Simulation summary

We ran PBE+D3(BJ) on a 2D sheet of AlInSe$_2$Te [#8] (1-layer) and found that its formation energy is -0.4 eV per atom.
We ran DFT-r2SCAN on calcium subnitride (Ca$_2$N) [#166] and found that its formation energy is -0.9 eV per atom.
When Au$_2$CuSn$_3$ [#164] is calculated with DFT-PBEsol, the formation energy is -0.2 eV per atom.
We ran DFT-PBEsol on C2Si [P3m1] and found that its formation energy is 0.3 eV per atom.
When epsilon-Cu$_3$Sn [#59] is calculated with DFT-PBEsol, the formation energy is 0.0 eV per atom. In the lab, it shows a formation enthalpy of -0.085 eV/atom (orthorhombic Cu3Ti type).
When CCrMoN [#156] is calculated with DFT-r2SCAN (remark: doubtful: it includes the strain energy of another functional's geometry), the formation energy is -0.2 eV per atom.
We ran DFT (LDA) on GeN$_4$Si$_2$ [#6] (remark: doubtful: it includes the strain energy of another functional's geometry) and found that its formation energy is -1.0 eV per atom.
We ran MACE-MPA-0 (machine-learned potential) on Ag$_3$Ge$_2$NaS$_6$ [#1] and found that its formation energy is -0.4 eV per atom.
We ran DFT (LDA) on Al$_3$Cu$_2$Ni$_2$ [#12] (remark: doubtful: it includes the strain energy of another functional's geometry) and found that its formation energy is -0.3 eV per atom.
We ran DFT-PBEsol on As$_5$PV$_6$ [#189] and found that its formation energy is -0.6 eV per atom.
When NbP$_4$Ta$_3$ [#5] is calculated with PET-OMat-S (machine-learned potential), the formation energy is -0.9 eV per atom.
We ran PBE+D3(BJ) on Cd2AsCl [R3m] (remark: doubtful: it includes the strain energy of another functional's geometry) and found that its formation energy is -0.3 eV per atom.